* Ni-Al compound Ni7Al [#225], substitutional Cd impurity at the Al site, substituted fraction x = 1/4: WC density of electronic states g(E) within roughly 0.4 eV on either side of the Fermi level 1.311 states/eV per atom, spin polarization near the Fermi level -38.95 %, net μ_spin per cell 11.04 μ_B, maximum local spin moment 0.482 μ_B
* W2ReMo2S6Se4 [#8]: vdW-DF3-opt1 density of electronic states g(E) within roughly 0.4 eV on either side of the Fermi level 0.365 states/eV per atom
* Ti5MoBi2 [I4/mmm]: DFT-PBEsol density of electronic states g(E) within roughly 0.4 eV on either side of the Fermi level 0.899 states/eV per atom
* A15 V3Sb [#223]: BEEF-vdW density of electronic states g(E) within roughly 0.4 eV on either side of the Fermi level 0.878 states/eV per atom
* Co-Cu compound Co3Cu4 [#166]: WC density of electronic states g(E) within roughly 0.4 eV on either side of the Fermi level 0.903 states/eV per atom, spin polarization near the Fermi level -60.86 %, maximum local spin moment 1.590 μ_B
* Au3In2Sb (gold indium antimonide) [#63]: rev-vdW-DF2 density of electronic states g(E) within roughly 0.4 eV on either side of the Fermi level 0.374 states/eV per atom
* Pd3S4 (palladium sulfide) [#227]: DFT-PBEsol density of electronic states g(E) within roughly 0.4 eV on either side of the Fermi level 0.434 states/eV per atom
* W2V2S7Se [P3m1]: OFR2 density of electronic states g(E) within roughly 0.4 eV on either side of the Fermi level 0.179 states/eV per atom, spin polarization near the Fermi level -42.57 %, maximum local spin moment 0.934 μ_B
* Mg-Sc-Hf compound Mg2Sc3Hf [#123], substitutional Cu impurity at the Mg site, substituted fraction x = 1/8: DFT-PBEsol density of electronic states g(E) within roughly 0.4 eV on either side of the Fermi level 1.112 states/eV per atom
* Cs2NaNbOF5 [#107], neutral Cs monovacancy, 30-atom host supercell: hybrid DFT (HSE06) (remark: doubtful: the average over energy may be far from the value at the Fermi level itself, and can even change the other way) density of electronic states g(E) within roughly 0.4 eV on either side of the Fermi level 0.287 states/eV per atom
* MgCu2-type NpNi2, substitutional Fe impurity at the Ni site, dopant: Fe, 25%: mBEEF (remark: doubtful: the run may have ended in a false, metastable or unconverged electronic or spin state) density of electronic states g(E) within roughly 0.4 eV on either side of the Fermi level 2.305 states/eV per atom, spin polarization near the Fermi level 8.24 %, net μ_spin per cell 1.898 μ_B, maximum local spin moment 1.088 μ_B
* Ba5La3S8 (barium lanthanum sulfide) [#166], substitutional Br impurity at the S site (next to 4 Ba and 2 La), substituted fraction x = 1/16: r²SCAN+D3(BJ)-ATM density of electronic states g(E) within roughly 0.4 eV on either side of the Fermi level 0.390 states/eV per atom
* PtGaGe [F-43m], neutral Ga vacancy, 24-atom cell: hybrid DFT (HSE06) (remark: doubtful) density of electronic states g(E) within roughly 0.4 eV on either side of the Fermi level 0.351 states/eV per atom
* Ta3V2N5 (tantalum vanadium nitride) [#187], substitutional C impurity at the N site (site 1 of 3), substituted fraction x = 1/20: DFT (r2SCAN) density of electronic states g(E) within roughly 0.4 eV on either side of the Fermi level 0.234 states/eV per atom
* 1T-VSe2 [P-3m1]: BEEF-vdW (remark: doubtful: it relaxed to a cell whose proportions differ from the given one's by over 8%) density of electronic states g(E) within roughly 0.4 eV on either side of the Fermi level 0.671 states/eV per atom, spin polarization near the Fermi level 27.83 %, maximum local spin moment 0.867 μ_B
* Fe-Rh-Ni compound FeRhNi6 [#187], neutral Ni monovacancy (site 2 of 2), 24-atom host supercell: DFT (r2SCAN) density of electronic states g(E) within roughly 0.4 eV on either side of the Fermi level 0.900 states/eV per atom, spin polarization near the Fermi level -62.89 %, net μ_spin per cell 25.52 μ_B, maximum local spin moment 3.275 μ_B
* Mg7In2Ga2 [C2/m], Tl substituting for In, 1 in 6: hybrid DFT (HSE06) density of electronic states g(E) within roughly 0.4 eV on either side of the Fermi level 0.310 states/eV per atom
* Ba-Mg-Rh-Cu compound Ba4Mg2RhCu [#187], substitutional Ag impurity at the Cu site, substituted fraction x = 1/4: hybrid DFT (HSE06) density of electronic states g(E) within roughly 0.4 eV on either side of the Fermi level 0.706 states/eV per atom
* Ir2ZnGa [Fm-3m], neutral Ir vacancy, 32-atom cell: MS-B86bl density of electronic states g(E) within roughly 0.4 eV on either side of the Fermi level 0.351 states/eV per atom
* Pd-Au-Sn compound Pd8AuSn6 [#148], neutral Pd self-interstitial, 30-atom host supercell: DFT (LDA) density of electronic states g(E) within roughly 0.4 eV on either side of the Fermi level 0.396 states/eV per atom
* Ca2Ru3CoGe4 (calcium ruthenium cobalt germanide) [#115]: rev-vdW-DF2 density of electronic states g(E) within roughly 0.4 eV on either side of the Fermi level 0.578 states/eV per atom
* GeSi3C3Sn [#156], neutral Si-on-Ge antisite defect (site 1 of 2), 48-atom host supercell: hybrid DFT (HSE06) density of electronic states g(E) within roughly 0.4 eV on either side of the Fermi level 0.096 states/eV per atom
* Ti-Nb-Pt compound Ti4Nb3Pt2 [#164], neutral interstitial H, 36-atom host supercell: hybrid DFT (HSE06) density of electronic states g(E) within roughly 0.4 eV on either side of the Fermi level 0.444 states/eV per atom
* Nb-Co-Ag compound Nb4CoAg2 [#65]: hybrid DFT (HSE06) density of electronic states g(E) within roughly 0.4 eV on either side of the Fermi level 0.734 states/eV per atom, Voigt–Reuss–Hill shear modulus 83.16 GPa, Hill-averaged Young's modulus 216.0 GPa, maximum zone-centre vibrational frequency of the computational cell 318.1 cm^-1, enthalpy of mixing ΔH_mix from the P6/mmm end members Nb4Co3 and Nb4Ag3 86.57 meV per atom, Hill-averaged Poisson ratio 0.299
* GaAl3N2As2 [#6], neutral Al-on-Ga antisite defect, 32-atom host supercell: DFT (LDA) density of electronic states g(E) within roughly 0.4 eV on either side of the Fermi level 0.051 states/eV per atom
* Sc4InN3 (scandium indium nitride) [#194]: r²SCAN+rVV10 density of electronic states g(E) within roughly 0.4 eV on either side of the Fermi level 0.245 states/eV per atom
* WZn6 [Fm-3m], neutral Zn-on-W antisite, 28-atom cell: hybrid DFT (HSE06) (remark: doubtful) density of electronic states g(E) within roughly 0.4 eV on either side of the Fermi level 0.340 states/eV per atom
* Y3Si2 [P4/mbm], La substituting for Y (4-fold site), 1 in 18: hybrid DFT (HSE06) density of electronic states g(E) within roughly 0.4 eV on either side of the Fermi level 0.633 states/eV per atom
* 1T-ZrTe2 [P-3m1], Sr substituting for Zr, 1 in 9: HSE12 (remark: doubtful) density of electronic states g(E) within roughly 0.4 eV on either side of the Fermi level 0.214 states/eV per atom
* L12 TiIr3 [#221], substitutional Lu impurity at the Ti site, substituted fraction x = 1/8: SG4 density of electronic states g(E) within roughly 0.4 eV on either side of the Fermi level 0.769 states/eV per atom
* Nb2CSSe [P3m1], Si substituting for C, 1 in 7: HSE06+D3(BJ) density of electronic states g(E) within roughly 0.4 eV on either side of the Fermi level 0.224 states/eV per atom
* delta-WN, substitutional F impurity at the N site, dopant: F, 25%: DFT (r2SCAN) density of electronic states g(E) within roughly 0.4 eV on either side of the Fermi level 0.413 states/eV per atom